Simulation summary

* orthorhombic-I ZrO$_{2}$: r2SCAN rms displacement along one axis at 298 K (Zr) 0.054 Å, rms displacement along one axis at 298 K (O) 0.069 Å
* rock-salt LiI: r2SCAN+rVV10 rms displacement along one axis at 298 K (Li) 0.204 Å, rms displacement along one axis at 298 K (I) 0.135 Å
* PtSe$_{2}$O$_{5}$ (space group C2/c, no. 15): r2SCAN+rVV10 rms displacement along one axis at 298 K (Pt) 0.098 Å, rms displacement along one axis at 298 K (Se) 0.101 Å, rms displacement along one axis at 298 K (O) 0.119 Å
* Mg4Sb2O9 (space group P-3c1): r2SCAN rms displacement along one axis at 298 K (Mg) 0.069 Å, rms displacement along one axis at 298 K (Sb) 0.053 Å, rms displacement along one axis at 298 K (O) 0.069 Å
* ZrGeTeSe$_{3}$ (space group Cmc2$_{1}$, no. 36): r2SCAN+rVV10 rms displacement along one axis at 298 K (Zr) 0.088 Å, rms displacement along one axis at 298 K (Ge) 0.099 Å, rms displacement along one axis at 298 K (Te) 0.107 Å, rms displacement along one axis at 298 K (Se) 0.102 Å
* Ca$_{3}$Ta$_{2}$O$_{8}$ (space group C2/c, no. 15): r2SCAN rms displacement along one axis at 298 K (Ca) 0.091 Å, rms displacement along one axis at 298 K (Ta) 0.069 Å, rms displacement along one axis at 298 K (O) 0.100 Å
* ZnIn$_{2}$CrO$_{6}$ (space group P1, no. 1): r2SCAN+U rms displacement along one axis at 298 K (Zn) 0.083 Å, rms displacement along one axis at 298 K (In) 0.068 Å, rms displacement along one axis at 298 K (Cr) 0.063 Å, rms displacement along one axis at 298 K (O) 0.077 Å
* Sr$_{2}$FeAl$_{3}$O$_{8}$ (space group P2$_{1}$, no. 4): r2SCAN+U rms displacement along one axis at 298 K (Sr) 0.094 Å, rms displacement along one axis at 298 K (Fe) 0.078 Å, rms displacement along one axis at 298 K (Al) 0.075 Å, rms displacement along one axis at 298 K (O) 0.100 Å
* ordered Mg$_{0.5}$Zn$_{0.5}$Se (space group Pna2$_{1}$, no. 33): r2SCAN+rVV10 rms displacement along one axis at 298 K (Mg) 0.121 Å, rms displacement along one axis at 298 K (Zn) 0.119 Å, rms displacement along one axis at 298 K (Se) 0.107 Å
* Pb$_{2}$OClF (space group Cmme, no. 67): r2SCAN rms displacement along one axis at 298 K (Pb) 0.113 Å, rms displacement along one axis at 298 K (O) 0.111 Å, rms displacement along one axis at 298 K (Cl) 0.157 Å, rms displacement along one axis at 298 K (F) 0.135 Å
* KTlO2 (space group R-3m): r2SCAN rms displacement along one axis at 298 K (K) 0.109 Å, rms displacement along one axis at 298 K (Tl) 0.079 Å, rms displacement along one axis at 298 K (O) 0.093 Å
* CaMg3Si4O12 (space group C2): r2SCAN rms displacement along one axis at 298 K (Ca) 0.080 Å, rms displacement along one axis at 298 K (Mg) 0.077 Å, rms displacement along one axis at 298 K (Si) 0.062 Å, rms displacement along one axis at 298 K (O) 0.080 Å
* Sr$_{3}$CaCu$_{2}$O$_{6}$ (space group Cm, no. 8): r2SCAN rms displacement along one axis at 298 K (Sr) 0.072 Å, rms displacement along one axis at 298 K (Ca) 0.082 Å, rms displacement along one axis at 298 K (Cu) 0.069 Å, rms displacement along one axis at 298 K (O) 0.084 Å
* NaMnCl$_{3}$ (space group R$\bar{3}$, no. 148): r2SCAN+U rms displacement along one axis at 298 K (Na) 0.154 Å, rms displacement along one axis at 298 K (Mn) 0.127 Å, rms displacement along one axis at 298 K (Cl) 0.140 Å
* antiperovskite Mn$_{4}$N (space group Pm$\bar{3}$m, no. 221): r2SCAN rms displacement along one axis at 298 K (Mn) 0.076 Å, rms displacement along one axis at 298 K (N) 0.065 Å
* InBS$_{2}$ (space group R$\bar{3}$m, no. 166): r2SCAN rms displacement along one axis at 298 K (In) 0.196 Å, rms displacement along one axis at 298 K (B) 0.120 Å, rms displacement along one axis at 298 K (S) 0.125 Å